Task: estimate the hybrid DFT (HSE06) result for Bi substituting for Mo in KLaMoO4 in P4/nmm (1 in 4).
Answer: net magnetic moment of the simulation cell (spin only) 3.889 Bohr magnetons and highest spin moment of any atom 0.640 Bohr magnetons

Q: What does DFT (PBEsol) give for a substitutional Ge impurity at the Al site (Ge_Al) in a sheet of AlCl3 (doped with 25% germanium)?
A: The net magnetic moment of the simulation cell (spin only) is 1 Bohr magnetons and the highest spin moment of any atom is 0.263 Bohr magnetons.

Q: What does revPBE give for a neutral Al-on-As antisite in Al4P3As in Amm2 (under -1% of biaxial strain in the (001) plane, 32-atom cell) (remark: doubtful)?
A: The net magnetic moment of the simulation cell (spin only) is 0.458 Bohr magnetons and the highest spin moment of any atom is 0.044 Bohr magnetons.

Q: What does DFT (PBEsol) give for the neutral Ta self-interstitial (Ta_i) in Ba2LaTaO6 in C2/m, #12 (calculated in a cell of 30 atoms) (remark: doubtful)?
A: The net magnetic moment of the simulation cell (spin only) is 3.001 Bohr magnetons and the highest spin moment of any atom is 1.377 Bohr magnetons.

Q: What does DFT (PBE) give for a neutral Ga vacancy defect (v_Ga) (site 1 of 2) in In2GaN3 in P3m1, #156 (calculated in a cell of 36 atoms)?
A: The net magnetic moment of the simulation cell (spin only) is 2.95 Bohr magnetons and the highest spin moment of any atom is 0.464 Bohr magnetons.

Q: What does DFT (PBE) give for a substitutional N impurity at the O site (N_O) in β-TeO3 (1/24 substitution)?
A: The net magnetic moment of the simulation cell (spin only) is 1 Bohr magnetons.

Q: What does DFT (r2SCAN) give for neutral interstitial H (H_i) in cubic Li3Sb (calculated in a cell of 32 atoms) (remark: doubtful)?
A: The net magnetic moment of the simulation cell (spin only) is 0.954 Bohr magnetons.

Task: estimate the SCAN result for I substituting for Se in Tl3AsSe3 in R3m (1 in 12).
Answer: net magnetic moment of the simulation cell (spin only) 1 Bohr magnetons and highest spin moment of any atom 0.174 Bohr magnetons